DFT results

Task: estimate the r²SCAN+rVV10 result for C$_{24}$H$_{22}$ClNO$_{3}$ (P1, #1).
Answer: effective hole mass along a direction 6 degrees from the crystallographic b axis 16 m_0

Task: estimate the r²SCAN+U result for NiScO(BO3) (Pmc21).
Answer: elastic stiffness C11 239 GPa, elastic stiffness C12 104 GPa, elastic stiffness C13 94.4 GPa, elastic stiffness C22 312 GPa, elastic stiffness C23 130 GPa and elastic stiffness C33 277 GPa

Q: What does HSE06 give for Cs$_{2}$TlSbBr$_{6}$ (P2$_{1}$/c, #14)?
A: The calculated min. direct gap is 1.96 eV, the calculated E$_{g}$ (with SOC) is 1.45 eV and the calculated minimum direct band gap with spin-orbit coupling is 1.45 eV.

Q: What does r²SCAN+rVV10 give for cubic perovskite CsSnI$_{3}$?
A: The Sn–I nearest-neighbor distance is 3.08 Å and the Cs–I nearest-neighbor distance is 4.35 Å.

Q: What does r²SCAN+rVV10 give for AgTeS$_{2}$Br (P2$_{1}$/m, #11)?
A: The Te–S nearest-neighbor distance is 2.35 Å, the Ag–S nearest-neighbor distance is 2.46 Å and the Ag–Br nearest-neighbor distance is 2.57 Å.

Q: What does r2SCAN give for Ba$_{5}$Si$_{2}$N$_{6}$ (C2/c, #15)?
A: The average QTAIM atomic volume of Ba is 26.0 Å^3, the average QTAIM atomic volume of Si is 3.8 Å^3 and the average QTAIM atomic volume of N is 18.8 Å^3.

Task: estimate the r2SCAN result for Ca$_{2}$CuAlO$_{5}$ (Ima2, #46).
Answer: K$_{0}$ 141 GPa

Q: What does r2SCAN give for Ca$_{2}$ZnHfS$_{5}$ (Cmc2$_{1}$, #36)?
A: The cohesive energy including spin-orbit coupling is 4.78 eV atom⁻¹.